DFT results

formula; space group; system; theory; remark; result
OH-terminated amorphous SiO2 (4.1 OH nm⁻²); -; "band of the bend of OH bonded to Si (the higher in wavenumber of 2 such; 2 modes per cell) at the reacting site before the step O-H* + O-MoCl4* → (O)2MoCl3* + HCl (earlier: MoCl5 binds at O-H and loses Cl as HCl), 1.5 nm² cell"; rev-vdW-DF2; "such values missed their lab check in r2SCAN+rVV10; one small patch, and a learned potential made the glass"; harmonic wavenumber (intensity-weighted mean) 874 cm-1
OH-terminated amorphous InGaZnO4 (6.9 OH nm⁻²); -; "band of the wag of SiH2 bonded to two O (mixed with the antisymmetric Si-O stretch of O bonded to Ga and Si; one mode per cell) at the reacting site after the step O-H* + O-SiH3* → (O)2SiH2* + H2 (earlier: SiH3(NiPr2) binds at O-H and loses NiPr2 as HNiPr2), 1.2 nm² cell"; rev-vdW-DF2; "such values missed their lab check in r2SCAN+rVV10; one small patch, and a learned potential made the glass; the product may have lower forms"; harmonic wavenumber 899 cm-1
hydroxylated m-HfO2(001) (7.6 μ-OH per nm²); -; "band of the O-H stretch of OH bonded to two Hf (2 modes per cell) at the reacting site after the step O-H* + O-HfCl3* → (O)2HfCl2* + HCl (earlier: HfCl4 binds at O-H and loses Cl as HCl; one surface proton had also moved), 1.1 nm² cell"; r2SCAN+rVV10; "such values missed their lab check in r2SCAN+rVV10; the product may have lower forms"; "harmonic wavenumber (intensity-weighted mean) 3822 cm-1; anharmonic wavenumber (Morse estimate) 3635 cm-1; harmonic wavenumber with D in place of H 2782 cm-1"
2H-WS2; P63/mmc; (Cl_S–H_i) defect complex, 2H polytype, at the measured lattice, charge -1, Cs symmetry, local vibrational mode: the highest of 5, mainly a stretch of W-H; r2SCAN; -; "harmonic wavenumber 1351 cm-1; harmonic wavenumber (D in place of the defect's H) 960 cm-1"
alpha-GaN; -; (P_N–N_i) defect complex, charge -1, C1 symmetry, local vibrational mode: the highest of 3 found about its light atoms, shared by the defect's P and N; RPBE at r2SCAN's lattice; -; harmonic wavenumber 931 cm-1
alpha-Al2O3; R-3c; C on O's site next to a vacancy of O, charge -1, C1 symmetry, local vibrational mode: the highest of 2; PBEsol at r2SCAN's lattice; its lab check passed, but had no case like this; harmonic wavenumber 1037 cm-1
clean (110) surface of molybdenum; -; band of the antisymmetric deformation of CH3 bonded to C (8 modes per cell) at the reacting site after the step SiH3(NiPr2) → SiH3* + NiPr2*, 1.1 nm² cell; rev-vdW-DF2; "such values missed their lab check in r2SCAN+rVV10; the product may have lower forms"; harmonic wavenumber (intensity-weighted mean) 1436 cm-1
wurtzite AlN; P63mc; (Mg_Al–H_i) defect complex, charge 0, Cs symmetry, local vibrational mode: the highest of 3, mainly a stretch of N-H; r2SCAN; -; "harmonic wavenumber 3245 cm-1; harmonic wavenumber (D in place of the defect's H) 2369 cm-1; harmonic wavenumber (¹⁵N in place of ¹⁴N at an N 1.03 Å from the defect's H) 3238 cm-1"
clean (0001) surface of ruthenium; -; "band of the Co-C stretch of CH bonded to two C and Co (mixed with the skeletal bend at CH bonded to two C and Co; one mode per cell) at the reacting site after the step CoCp(CO)2 → Co(C5H5)(CO)* + CO*, 1.0 nm² cell"; rev-vdW-DF2; "such values missed their lab check in r2SCAN+rVV10; the product may have lower forms"; harmonic wavenumber 345 cm-1
H/Si(100)-(2×1) at 1 ML coverage (one H on each dimerized Si); -; "band of the rock of CH3 bonded to C (the lower in wavenumber of 2 such; 2 modes per cell) at the reacting site after the step Si-H* + Hf(MeCp)2Me(OMe) → Si-Hf(MeCp)2(OMe)* + CH4, 1.2 nm² cell"; rev-vdW-DF2; the product may have lower forms; harmonic wavenumber (intensity-weighted mean) 964 cm-1
(0001) surface of β-Si3N4 bearing 6.0 NH2 and 6.0 NH per square nanometer; -; band of the scissor of NH2 bonded to Hf and Si (one mode per cell) at the reacting site before the step N-Hf(NH2)(NMe2)2* + NH3 → N-Hf(NH2)2(NMe2)* + HNMe2 (earlier: Hf(NMe2)4 binds at N-H and loses NMe2 as HNMe2, then NH3 replaces the grafted group's NMe2 with NH2, releasing HNMe2), 1.5 nm² cell; rev-vdW-DF2; such values missed their lab check in r2SCAN+rVV10; harmonic wavenumber 1535 cm-1
4H-SiC; -; (Ti_Si–O_i) defect complex, 4H polytype, charge +1, Cs symmetry, local vibrational mode: the 2nd highest of 2, mostly of atoms other than the defect's O; PBEsol at r2SCAN's lattice; may lie within the host's longitudinal optical band; harmonic wavenumber 943 cm-1